{"compound": "barium lead hafnium oxide BaPbHf2O6", "space_group": "P4/mmm", "system": "(001) in-plane biaxial strain of +0.8%", "method": "HSE06@PBE", "remark": "doubtful: the step to a band edge, which was taken from another method's bands, may not hold here", "theoretical smallest valence-to-conduction band gap at the same k-point [eV]": 5.005}
{"compound": "lanthanum cobalt arsenide LaCoAs3", "space_group": "C2/m", "method": "PBEsol", "volume per atom [Å³/atom]": 23.3}
{"compound": "cobalt hafnium niobium silicide Co4HfNbSi4", "space_group": "Cmmm", "method": "RPBE", "density of states within about 0.2 eV of the Fermi energy [states/eV per atom]": 0.521}
{"compound": "MgZnTi2O6", "space_group": "R3", "system": "on the lattice of MgZnHf2O6", "method": "PBE", "average distance from each atom to its closest neighbor [Å]": 1.925, "average nearest-neighbor distance at the 6-coordinate Ti site [Å]": 2.093}
{"compound": "Sb2S2Te", "space_group": "I41md", "system": "on the lattice of Ga2S2Te", "method": "WC", "density of states within about 0.2 eV of the Fermi energy [states/eV per atom]": 0.623}
{"compound": "tin platinum sulfide SnPtS4", "system": "2D sheet", "method": "PBEsol", "average distance from each atom to its closest neighbor [Å]": 2.413, "out-of-plane distance between the outermost atoms [Å]": 2.799, "cell length a [Å]": 3.593, "b-axis lattice constant [Å]": 6.205, "average nearest-neighbor distance at the 3-coordinate S site [Å]": 2.473}
{"compound": "Cd6As3Bi", "space_group": "R-3m", "method": "revTPSS", "density of states within about 0.2 eV of the Fermi energy [states/eV per atom]": 0.377}
{"compound": "ordered Hf0.75Zr0.25N", "space_group": "Cmmm", "system": "(001) in-plane biaxial strain of +0.75%", "method": "PBE", "density of states within about 0.2 eV of the Fermi energy [states/eV per atom]": 0.297}
{"compound": "ZrSiO4 (zirconium silicate)", "space_group": "F-43m", "system": "constrained to the TiSiO4 lattice", "method": "PBEsol", "lowest zone-centre optic mode frequency (negative when imaginary) [cm-1]": -229.7, "orientationally averaged electronic relative permittivity ε_r,∞": 2.296, "direction-averaged n(0)": 1.515, "linear birefringence (e-ray index minus o-ray index)": 0.000, "experimental value": "unstrained ZrSiO4 (phase not stated): electronic permittivity = 3.8 (from refractive index squared); unstrained ZrSiO4 (zircon, I41/amd): refractive index = 1.92 (at 589 nm, 293 K), size of the birefringence = 0.055 (at 589 nm)"}
{"compound": "potassium bismuth hafnium oxide KBiHf2O6", "space_group": "Fm-3m", "method": "HSE06@PBE", "theoretical smallest valence-to-conduction band gap at the same k-point [eV]": 2.297}
{"compound": "BaSrHfSnO6", "space_group": "Pmmm", "method": "PBEsol", "formation energy [eV atom⁻¹]": -2.86}
{"compound": "titanium niobium aluminum carbide Ti3Nb3Al2C4", "space_group": "P3m1", "system": "(0001) in-plane biaxial strain of +1%", "method": "LDA", "density of states within about 0.4 eV of the Fermi energy [states/eV per atom]": 0.327}
{"compound": "delta2-molybdenum mononitride", "method": "PBE", "cell length a [Å]": 2.858, "unit-cell parameter c [Å]": 5.696, "mass density [g cm⁻³]": 9.062, "average distance from each atom to its closest neighbor [Å]": 2.180, "min. Mo–1NN distance [Å]": 2.180, "maximum distance from Mo to its first-shell neighbors [Å]": 2.180, "experimental value": "MoN (hexagonal): density = 9.18 g/cm³ (theoretical density)"}
{"compound": "HgZn5Se3Te3", "space_group": "P3m1", "method": "Stillinger-Weber (force field)", "remark": "without LO-TO splitting", "highest Γ-point phonon frequency [cm-1]": 318}
{"compound": "Sc2AlAs3", "space_group": "P-6m2", "method": "PBE", "formation energy [eV atom⁻¹]": -0.89}
{"compound": "tantalum niobium carbide Ta2NbC3", "space_group": "P-6", "method": "PW91", "density of states within about 0.2 eV of the Fermi energy [states/eV per atom]": 0.666}
{"compound": "GeHg2SnO5", "space_group": "P3m1", "method": "PBE+D3(BJ)", "density of states within about 0.2 eV of the Fermi energy [states/eV per atom]": 0.172}
{"compound": "CdBe2N2", "space_group": "P-3m1", "method": "PET-MAD-S 1.6 (machine-learned potential)", "stiffness matrix element C44 [GPa]": 53.10, "Poisson's ratio (Voigt–Reuss–Hill average)": 0.306, "polycrystalline longitudinal sound velocity [km s⁻¹]": 7.022, "transverse sound velocity v_t of the polycrystalline aggregate [km s⁻¹]": 3.712, "elastic Debye temperature θ_D [K]": 596.8}
{"compound": "ordered Mg0.375Zn0.625O", "space_group": "Cm", "system": "(100) in-plane biaxial strain of -2.25%", "method": "PET-MAD-S 1.6+D3(BJ) (machine-learned potential)", "volume per atom [Å³/atom]": 11.4}
{"compound": "PbCaFeBiO6", "space_group": "F-43m", "method": "MACE-MPA-0 (machine-learned potential)", "lowest zone-centre optic mode frequency (negative when imaginary) [cm-1]": -212.8}
{"compound": "hafnium nickel silicide HfNi2Si2", "space_group": "I4/mmm", "system": "ε_[001] = +2%, uniaxial", "method": "r2SCAN", "density of states within about 0.2 eV of the Fermi energy [states/eV per atom]": 0.526}
{"compound": "ordered InTe0.5S0.5", "space_group": "R-3m", "system": "1.5 GPa", "method": "PBEsol", "density of states within about 0.2 eV of the Fermi energy [states/eV per atom]": 0.497, "average Fermi velocity [10⁵ m/s]": 7.180}
{"compound": "copper zinc iodide CuZn2I6", "system": "2D sheet, constrained to the CuNi2I6 lattice", "method": "r2SCAN", "E_vac − E_CBM [eV]": 5.69}
{"compound": "tungsten molybdenum oxide W2MoO9", "space_group": "Cmmm", "method": "PBE", "remark": "doubtful", "hole effective mass m_h* harmonically averaged over directions [m_0]": 1.751}